Calculations on NaFeSO4F (P-1) with GW (G0W0 from r2SCAN) (remark: doubtful) yield a theoretical width of the largest electronic gap close to EF of 4.991 eV.

With MGGAC, we obtain for a neutral Sn vacancy in ZrSnS3Se (No. 44) (24-atom supercell) a theoretical width of the largest electronic gap close to EF of 0.713 eV and a theoretical energy gap between occupied and unoccupied states of 0.713 eV.